DFT results

When the GeSe (010) surface (Imm2) (15.8-Å-thick slab) is calculated with PET-OMat-S (machine-learned potential), the γ_surf is 0.1 J m-2. When the CoPt2Ni2 (11-20) surface (R3m) (5.3-Å-thick slab) is calculated with MACE-MPA-0 (machine-learned potential), the γ_surf is 2.1 J m-2. When the Ti3MoPt (001) surface (Cmcm) (8.8-Å-thick slab) is calculated with HSE06 (remark: doubtful: it includes the strain energy of another functional's geometry), the γ_surf is 2.3 J m-2. When the (110) surface of Heusler NbCo2Al (Fm-3m) (6.3 Å film) is calculated with r²SCAN (remark: doubtful: it includes the strain energy of another functional's geometry), the γ_surf is 2.6 J m-2. When the Pt5Al (110) surface (C2/m) (10.9-Å-thick slab) is calculated with SevenNet-l3i5 (machine-learned potential), the γ_surf is 1.6 J m-2. We ran vdW-DF3-opt1 on the NbNiGe (100) surface (Pnma) (12.5-Å-thick slab) (remark: doubtful: it includes the strain energy of another functional's geometry) and found that its γ_surf is 2.9 J m-2. We ran r²SCAN on the Rh3Pt (100) surface (I4/mmm) (3.8-Å-thick slab) and found that its γ_surf is 2.5 J m-2. We ran PBEsol on the In3SbTe2 (10-10) surface (P-3m1) (7.5-Å-thick slab) and found that its γ_surf is 0.5 J m-2.